Simulation summary

Formula, Space group, System, Method, Result
monoclinic ZnWO4(001) surface, "P2/c, No. 13", 9.9 Å thick film, DFT-PBEsol, surface formation energy 1.08 J/m^2
CdMgZn2Se4, P-42m, -, PBEsol+D3(BJ), orientationally averaged effective hole mass (harmonic average) 0.256 m0
hexagonal Li3As, "P6/mmm, No. 191", -, DFT-PBE, lattice parameter a 4.516 angstrom; cell length c 4.909 angstrom
tetragonal PbWO4(001) surface, -, 11.6 Å thick film, DFT-PBE, surface formation energy 0.25 J/m^2